DFT results

Calculations on B for Ge in the film (site 5, with 2 Ti, 2 Ge and 2 Si as neighbours) at a contact of amorphous Ti0.50(Si,Ge)0.50 on Si0.5Ge0.5, wide sample 9 with r2SCAN yield a dopant-induced volume change of -11.9 Å³, an energy remaining after the dopant is removed of 0.0012 eV and an abs(ΔV) remaining after removal of the dopant of 0.022 Å³.
With kinetic Monte Carlo on r2SCAN (VASP), we obtain for adsorbed oxygen on the (111) face of platinum held at a strain of +2% and exposed to 10 L of O2 at T = 450 K a coverage of adsorbed oxygen of 0.12 ML.
Calculations on a (10-11) GB in Ru with S substituting for Ru at the site of small Voronoi volume with PET-MAD (a learned potential) yield a per-defect segregation energy of -0.59 eV and an excess free volume of 0.828 Å.
With HSE06 (VASP, on relaxed structures, arrangements: 3, test path: True), we obtain for the Si⁰ → Si²⁺ → O hop of S in Si(110)/SiO2 interface model C (entry 10, d_Si-Si = 2.40 Å, θ_Si-O-Si = 135°) a migration energy of 2.78 eV.
Calculations on Ga for Ge in plane 1 (site 3, with 1 Ti, 2 Ge and 1 Si as neighbours) at a contact of amorphous Ti0.33(Si,Ge)0.67 on Si0.5Ge0.5, sample 2 with r2SCAN yield a dopant-induced volume change of -2.48 Å³, an energy remaining after the dopant is removed of -0.00082 eV and an abs(ΔV) remaining after removal of the dopant of 0.11 Å³.
Calculations on a (10-13) grain boundary in Ru with P in hole 1 with r2SCAN yield a per-defect segregation energy of -0.66 eV and an excess free volume of 0.438 Å.
Calculations on oxygen on Ir(111) at +4% strain with r2SCAN (VASP, four layers) yield a ΔE_ads(O, θ = 1/4 ML) of -2.15 eV, an energy of adsorption of additional oxygen from 1/4 up to 1/2 monolayer coverage of -1.54 eV and an O adsorption energy (θ = 1/2 → 1 ML) of -1.03 eV.
With BEEF-vdW (VASP), we obtain for O/Pd(111) (3 L O2 at 350 K) a differential adsorption energy ΔE_diff of the last O adatoms of -1.22 eV and an average E_ads of O of -1.24 eV.